Calculated properties

With revTPSS, we obtain for Hf3Si4Ge7 (Cm) an electronic DOS in a window of about ±0.4 eV centered on the Fermi energy of 0.412 states/eV per atom.

Calculations on cementite-type tricobalt carbide with LDA yield an electronic DOS in a window of about ±0.4 eV centered on the Fermi energy of 1.183 states/eV per atom, a spin polarization near the Fermi level of -40.75 % and a largest on-site spin moment of 0.916 Bohr magnetons.

Calculations on Zr₂WSiO₈ (R3m, no. 160) (uniaxial strain ε = +2.25% along [0001]) with PBEsol (remark: doubtful: the average over energy may be far from the value at the Fermi level itself, and can even change the other way) yield an electronic DOS in a window of about ±0.4 eV centered on the Fermi energy of 0.342 states/eV per atom.

Calculations on Si₂GeSb₄ (P2₁/m, no. 11) with PBEsol yield an electronic DOS in a window of about ±0.4 eV centered on the Fermi energy of 0.351 states/eV per atom.